Computed values

Q: What does r2SCAN with spin–orbit coupling give for mobile holes (h⁺) in scheelite-type BaMoO₄ (I4₁/a)?
A: The thermoelectric power (TEP) at 300 K with doping of 1e+18 per cubic centimetre is 775 μV/K, the thermoelectric power (TEP) at 300 K with doping of 1e+19 per cubic centimetre is 576 μV/K, the thermoelectric power (TEP) at 300 K with doping of 1e+20 per cubic centimetre is 379 μV/K and the thermoelectric power (TEP) at 300 K with doping of 1e+21 per cubic centimetre is 188 μV/K.